Calculated properties

Calculations on ordered Ge₀.₅Si₂.₅N₄ (space group Pm) (+0.8% biaxial strain in the (001) plane) with PET-OMat-S (machine-learned potential) yield an E(ε) − E(0) of 1.823 meV/atom and a mean in-plane stress σ∥ (positive = tensile) of 3.316 GPa.
Calculations on S1 Zr1 (space group P4/nmm) (+2% biaxial strain in the (100) plane, other dimensions held) with PET-MAD-S 1.6 (machine-learned potential) yield an E(ε) − E(0) of 8.319 meV/atom and a mean in-plane stress σ∥ (positive = tensile) of 3.103 GPa.
Calculations on Ba1 O6 Sr1 Ti2 (space group P4/mmm) (+4.5% shear strain between [110] and [001]) with MACE-MPA-0 (machine-learned potential) yield an E(ε) − E(0) of 9.151 meV/atom and a shear component of the stress tensor of 5.141 GPa.
With PET-OMAD-S (machine-learned potential), we obtain for Mo1 N2 Zr1 (space group P6̄m2) (+1% biaxial strain in the (0001) plane, other dimensions held) an E(ε) − E(0) of 4.004 meV/atom and a mean in-plane stress σ∥ (positive = tensile) of 5.865 GPa.
With PET-MAD-S 1.6 (machine-learned potential), we obtain for H1 I1 K1 Li1 (space group P4mm) (-1.5% biaxial strain in the (100) plane) an E(ε) − E(0) of 1.598 meV/atom and a mean in-plane stress σ∥ (positive = tensile) of -0.654 GPa.
Calculations on B2 CuPd (+2% biaxial strain in the (001) plane, other dimensions held) with MEAM (force field) yield an E(ε) − E(0) of 10.15 meV/atom and a mean in-plane stress σ∥ (positive = tensile) of 6.067 GPa.
Calculations on Al1 Ga1 O6 Sc2 (space group P6̄m2) (-3.6% biaxial strain in the (0001) plane, other dimensions held) with SevenNet-l3i5 (machine-learned potential) yield an E(ε) − E(0) of 43.00 meV/atom and a mean in-plane stress σ∥ (positive = tensile) of -19.25 GPa.
Calculations on a two-dimensional structure of S2 Se2 Ti1 Zr1 (+2% uniaxial strain along a shortest lattice vector) with GFN1-xTB (tight binding) yield an E(ε) − E(0) of 2.246 meV/atom and a uniaxial membrane stress (negative in compression) of 0.888 N/m.
Calculations on cubic SrTiO3 (space group Pm-3m) (+2% biaxial strain in the (001) plane) with DFT (PBEsol) yield an E(ε) − E(0) of 10.38 meV/atom and a mean in-plane stress σ∥ (positive = tensile) of 7.029 GPa.
With GFN1-xTB (tight binding), we obtain for ordered Ge₀.₂₅Si₀.₇₅C (space group P3m1) (+1.5% biaxial strain in the (0001) plane, other dimensions held) an E(ε) − E(0) of 7.790 meV/atom and a mean in-plane stress σ∥ (positive = tensile) of 6.988 GPa.
Calculations on W3MoO12 (space group Cmmm) (+2.25% shear strain between [001] and [100]) with PET-OMat-S (machine-learned potential) yield an E(ε) − E(0) of 1.926 meV/atom and a shear component of the stress tensor of 1.545 GPa.
With DFT (PBEsol), we obtain for ScInAl2O6 (space group R3) (+1% biaxial strain in the (10-10) plane) an E(ε) − E(0) of 1.738 meV/atom and a mean in-plane stress σ∥ (positive = tensile) of 3.095 GPa.
Calculations on ordered AlAs₀.₅Sb₀.₅ (space group P3m1) (-1% biaxial strain in the (0001) plane) with PET-OMat-S (machine-learned potential) yield an E(ε) − E(0) of 2.158 meV/atom and a mean in-plane stress σ∥ (positive = tensile) of -1.298 GPa.
With DFT (PBEsol), we obtain for Ru3 Ta1 (space group Pm3̄m) (+1% uniaxial strain along [110]) (remark: doubtful: the k-mesh, or the interpolation on it, may be too coarse) an E(ε) − E(0) of 1.575 meV/atom and a uniaxial stress (tension positive) of 3.676 GPa.
Calculations on marcasite-type RuAs₂ (space group Pnnm) (+1.6% biaxial strain in the (001) plane) with MACE-MPA-0 (machine-learned potential) yield an E(ε) − E(0) of 10.65 meV/atom and a mean in-plane stress σ∥ (positive = tensile) of 5.957 GPa.
With PBE+D3(BJ), we obtain for NaH (space group Fm-3m) (-1.2% uniaxial strain along [001]) an E(ε) − E(0) of 0.322 meV/atom and a uniaxial stress (tension positive) of -0.621 GPa.
With MACE-MPA-0 (machine-learned potential), we obtain for Al7 Co4 Cu3 (space group P3m1) (-0.8% uniaxial strain along [11-20]) an E(ε) − E(0) of 0.322 meV/atom and a uniaxial stress (tension positive) of -1.012 GPa.
With Stillinger-Weber (force field), we obtain for ordered ZnS₀.₅Se₀.₅ (space group R3m) (+0.75% uniaxial strain along [1-100]) an E(ε) − E(0) of 0.314 meV/atom and a uniaxial stress (tension positive) of 0.624 GPa.
Calculations on Bi3 In4 Sb1 (space group Amm2) (+0.8% uniaxial strain along [010]) with SevenNet-l3i5 (machine-learned potential) yield an E(ε) − E(0) of 0.093 meV/atom and a uniaxial stress (tension positive) of 0.118 GPa.
Calculations on Mn2 Ni5 Pt1 (space group Cmmm) (+2% uniaxial strain along [100], other dimensions held) with PET-OMat-S (machine-learned potential) yield an E(ε) − E(0) of 3.569 meV/atom and a uniaxial stress (tension positive) of 4.713 GPa.
Calculations on ordered Mg₀.₂₅Zn₀.₇₅O (space group P3m1) (-2.4% biaxial strain in the (0001) plane) with PET-OMAD-S+D3(BJ) (machine-learned potential) yield an E(ε) − E(0) of 9.075 meV/atom and a mean in-plane stress σ∥ (positive = tensile) of -5.195 GPa.
With PET-OMat-S (machine-learned potential), we obtain for Fe1 Ni1 Pt2 (space group P4/mmm) (+1.5% shear strain between [100] and [001]) an E(ε) − E(0) of 1.134 meV/atom and a shear component of the stress tensor of 1.766 GPa.
With PBE+D3(BJ), we obtain for Cd1 O6 Sn5 (space group Cm) (+0.75% uniaxial strain along [100]) an E(ε) − E(0) of 0.196 meV/atom and a uniaxial stress (tension positive) of 0.577 GPa.
Calculations on Al1 O4 Sc1 Zn1 (space group R3m) (-3.6% biaxial strain in the (0001) plane) with rigid-ion Morse (force field) yield an E(ε) − E(0) of 29.09 meV/atom and a mean in-plane stress σ∥ (positive = tensile) of -12.92 GPa.
Calculations on BaSrZr2O6 (space group P4/mmm) (+2% biaxial strain in the (001) plane) with DFT (PBEsol) yield an E(ε) − E(0) of 12.12 meV/atom and a mean in-plane stress σ∥ (positive = tensile) of 6.745 GPa.
Calculations on γ-MoC (space group P6̄m2) (+0.75% shear strain between [1-100] and [11-20]) with PET-OMAD-S (machine-learned potential) yield an E(ε) − E(0) of 0.368 meV/atom and a shear component of the stress tensor of 1.525 GPa.
Calculations on Nb1 O5 Ta1 (space group Pm) (+2% uniaxial strain along [001], other dimensions held) with MACE-MPA-0 (machine-learned potential) (remark: doubtful) yield an E(ε) − E(0) of 5.310 meV/atom and a uniaxial stress (tension positive) of 5.734 GPa.
Calculations on Ba1 Fe2 O8 P2 (space group P1̄) (+2.4% uniaxial strain along [010], other dimensions held) with SevenNet-l3i5 (machine-learned potential) (remark: doubtful) yield an E(ε) − E(0) of 3.359 meV/atom and a uniaxial stress (tension positive) of 3.375 GPa.
With PET-MAD-S 1.6 (machine-learned potential), we obtain for Ag1 Li2 Sb1 (space group Cmcm) (+0.8% biaxial strain in the (001) plane) an E(ε) − E(0) of 0.418 meV/atom and a mean in-plane stress σ∥ (positive = tensile) of 0.407 GPa.
With DFT (PBEsol), we obtain for wurtzite InSb (space group P6₃mc) (+0.75% uniaxial strain along [1-100]) an E(ε) − E(0) of 0.280 meV/atom and a uniaxial stress (tension positive) of 0.388 GPa.
With PET-OMAD-S (machine-learned potential), we obtain for BaTiO3 (space group Amm2) (-2% biaxial strain in the (100) plane) an E(ε) − E(0) of 6.136 meV/atom and a mean in-plane stress σ∥ (positive = tensile) of -4.081 GPa.
Calculations on Be2 C2 Ta1 V1 (space group P6̄m2) (+1.5% biaxial strain in the (10-10) plane) with PET-OMat-S (machine-learned potential) yield an E(ε) − E(0) of 6.313 meV/atom and a mean in-plane stress σ∥ (positive = tensile) of 7.492 GPa.